Cu₆MnWSe₈ in P-4m2, neutral antisite Se on the Cu sublattice (site 2 of 3), 32-atom simulation cell, with respect to the elemental phases | MACE-MPA-0 (machine-learned potential) (remark: doubtful) | formation energy 1.37 eV
Ti₂CGe in R-3m, Mo substituting for Ti, 1 out of 14 | r²SCAN | lattice parameter a 3.086 Å | c lattice constant 19.50 Å | average distance from the dopant site to its 3 nearest neighbors 2.111 Å | change in cell volume per atom -0.147 %
TiRuSi in Pnma | GGA-PBEsol | average DOS within approximately ±0.4 eV of the Fermi level 0.595 states/eV per atom
Ti₂W₂N₃ in I4/mmm | r2SCAN+SOC | average DOS within approximately ±0.4 eV of the Fermi level 0.351 states/eV per atom